Computed values

Crystal; System; Functional; Remark; +6/+5 CTL referenced to the VBM of amorphous InGaZnO₄ [eV]
an O vacancy with added NH near the interface of amorphous Al2O3 on amorphous InGaZnO4; 0.2 Å into the amorphous InGaZnO4 from interface 1; DFT-HSE06; "one site in one model; the passivant doesn't stay bonded at the defect; includes a wider rearrangement of the stack; an unsure charge correction; this method missed its lab check"; 1.38